{"compound": "MgCaBaTe₃", "space_group": "Cmcm", "system": "ε_biax = +3% in the (100) plane", "method": "r2SCAN meta-GGA", "maximum first-shell Ba–neighbour separation r_max [Å]": 3.606, "relative change in the (100) interplanar spacing [%]": -1.519}